Calculated properties

compound  symmetry  functional  remark  formation energy [eV per atom]
Na4SnSe4  P-421c  PBEsol+D3(BJ)  doubtful: it includes the strain energy of another functional's geometry  -0.90